At the LDA+U level, SrPbV2O8 [#147] shows a mean electronic dielectric constant ε∞ of 4.139, a polarization-averaged long-wavelength refractive index of 2.034 and an optical anisotropy Δn (ne − no) of -0.042. At the r²SCAN level, Cs2Li2PtO4 [#12] (remark: doubtful) shows a mean electronic dielectric constant ε∞ of 4.776 and a polarization-averaged long-wavelength refractive index of 2.185. At the r²SCAN level, Cs3KAu2P2 [#6] (remark: doubtful) shows a mean electronic dielectric constant ε∞ of 6.237 and a polarization-averaged long-wavelength refractive index of 2.497. At the r²SCAN+D3(BJ)-ATM level, HfZrGe2O8 [I-4m2] shows a mean electronic dielectric constant ε∞ of 4.077, a polarization-averaged long-wavelength refractive index of 2.019 and an optical anisotropy Δn (ne − no) of 0.096. At the SOGGA level, ZnInGaS3Te [#1] shows a mean electronic dielectric constant ε∞ of 7.072 and a polarization-averaged long-wavelength refractive index of 2.659. According to PBEsol, HgAsAlSeTe3 [#1] (remark: doubtful) has a mean electronic dielectric constant ε∞ of 13.88 and a polarization-averaged long-wavelength refractive index of 3.726. According to PBEsol, KAgZn3S2O2 [#8] (remark: doubtful) has a mean electronic dielectric constant ε∞ of 6.149 and a polarization-averaged long-wavelength refractive index of 2.480. According to PBEsol, ZnCdSSe [#8] (+1% equibiaxial strain in (001), other strain components zero) (remark: doubtful) has a mean electronic dielectric constant ε∞ of 6.860 and a polarization-averaged long-wavelength refractive index of 2.619.